BaCu4Sb2 (R-3m)
functional: r2SCAN meta-GGA
magnetization M: 0.00 μB per atom

half-Heusler ScPtSb (F-43m), element: Sb
functional: PBEsol, harmonic
DFT-PBEsol per-axis ⟨u²⟩^(1/2) of Sb at T = 298 K: 0.068 angstrom